DFT results

Ba8Pd2PtAu [P2/m]
functional: r2SCAN
occupation n_5p per Ba atom: 6.0
normalized first moment of the occupied Ba 5p projected density of states about EF: -14.39 eV
occupation n_4d per Pd atom: 9.7
normalized first moment of the occupied Pd 4d projected density of states about EF: -2.90 eV
occupation n_5d per Pt atom: 9.5
normalized first moment of the occupied Pt 5d projected density of states about EF: -3.04 eV

monoclinic Au6Ga2Sb [C2/m]
functional: r2SCAN
occupation n_5d per Au atom: 9.7
normalized first moment of the occupied Au 5d projected density of states about EF: -4.66 eV
occupation n_4s per Ga atom: 1.4
normalized first moment of the occupied Ga 4s projected density of states about EF: -6.26 eV
occupation n_4p per Ga atom: 2.1
normalized first moment of the occupied Ga 4p projected density of states about EF: -4.38 eV

tetragonal ScIr4Zn8 [I4/mmm]
functional: r2SCAN
density of states at the Fermi level: 0.35 per eV per atom

monoclinic ScGaAl2S6 [C2/c]
functional: r2SCAN
bulk modulus divided by modulus of rigidity: 2.53
longitudinal elastic wave velocity (vl): 6.23 km/s
vt: 3.17 km/s
average sound speed v_avg: 3.56 km/s
TD: 388 K
minimum lattice thermal conductivity κ_min: 0.94 W m⁻¹ K⁻¹

orthorhombic ordered In0.1875Ga0.8125 [Pmm2]
functional: r2SCAN
dNN(Ga–Ga): 2.65 angstrom
closest In–Ga contact distance: 2.89 angstrom

BaAgAl2 [Cmcm]
functional: r2SCAN
calculated bandgap energy: 0.00 eV

CaYZnIn [F-43m]
functional: r2SCAN
density of states at the Fermi level: 0.40 per eV per atom

triclinic NpCl2F2 [P-1]
functional: r2SCAN+rVV10
volume per atom: 21.8 A^3/atom

hexagonal ZrPdAs [P-62m]
functional: r2SCAN
EFG Vzz (Zr): -3.45 ×10²¹ V/m²
(Vxx − Vyy)/Vzz at the Zr site: 0.11
magnitude of CQ(Zr): 14.7 MHz
max. NQR freq. (Zr): 4.39 MHz

monoclinic MgSn2F6 [P2_1/c]
functional: r2SCAN+SOC
valence-band spin-splitting energy: 0.00 meV
k-linear spin-splitting coefficient of the valence band: 0.00 eV Å
spin-splitting energy ΔE (CB): 0.00 meV
k-linear conduction-band spin-splitting coefficient: 0.00 eV Å

Cs2HgSiF6 [Fm-3m]
functional: r2SCAN+SOC
valence-band spin-splitting energy: 0.00 meV
k-linear spin-splitting coefficient of the valence band: 0.00 eV Å
spin-splitting energy ΔE (CB): 0.00 meV
k-linear conduction-band spin-splitting coefficient: 0.00 eV Å

hexagonal BaRh2Al9 [P6/mmm]
functional: r2SCAN
remark: metallic, and in good metals electrons carry most of the heat
bulk modulus divided by modulus of rigidity: 1.46
longitudinal elastic wave velocity (vl): 6.32 km/s
vt: 3.78 km/s
average sound speed v_avg: 4.18 km/s
TD: 466 K
minimum lattice thermal conductivity κ_min: 1.1 W m⁻¹ K⁻¹

orthorhombic SrPrCuSe3 [Pnma]
functional: r2SCAN+rVV10
G-modulus: 28.1 GPa
modulus of elasticity: 71.1 GPa
Poisson's ratio: 0.27
calculated density: 5.71 g cm⁻³
inverse volume compressibility: 49.8 GPa
elastic anisotropy index Aᵁ: 0.54

Ti2Ta [P6/mmm]
functional: r2SCAN
EFG Vzz (Ti): 1.40 ×10²¹ V/m²
(Vxx − Vyy)/Vzz at the Ti site: 0.00
magnitude of CQ(Ti): 8.36 MHz
max. NQR freq. (Ti): 1.79 MHz
EFG Vzz (Ta): -3.92 ×10²¹ V/m²
(Vxx − Vyy)/Vzz at the Ta site: 0.00

triclinic C32H30Mn2N2O10 [P-1]
functional: HSE06
calculated Eg^dir: 2.62 eV

orthorhombic TiCoRhCu [Pmmm]
functional: r2SCAN
volume dependence of the magnetic moment, ∂ln m/∂ln V: 2.11
inverse volume compressibility: 191 GPa